First-principles data

Compound & System & Theory & Remark & As 3d5/2 core-level binding energy (CLBE, from the surface's pre-adsorption vacuum level, aligned to one measured peak) [eV] \\
\hline
clean GaAs(110) surface & surface As atom (bonded to 3 Ga, and to Si of the adsorbate; 0.4 Å below the adsorbate-free surface's top heavy atom) beside reacted SiH2I2 (split into H2ISi (on As) and I (on Ga)), adsorbed at a surface density of 0.74 × 10¹⁴ per cm² & r2SCAN ΔSCF on r2SCAN+rVV10 geometries & its lab check passed, but had no case like this; its calibration, in a metal, may not carry over; other products may be lower & 46.25 \\